DFT results

Calculations on As<sub>4</sub>Ga<sub>3</sub>In<sub>2</sub>Sb (No. 8) with r²SCAN+D3(BJ)-ATM yield a ΔH<sub>f</sub> of -0.35 eV atom⁻¹. With hybrid DFT (HSE06), we obtain for Ca4TaNbAs6 (C2) (remark: doubtful: it includes the strain energy of another functional's geometry) a ΔH<sub>f</sub> of -0.85 eV atom⁻¹.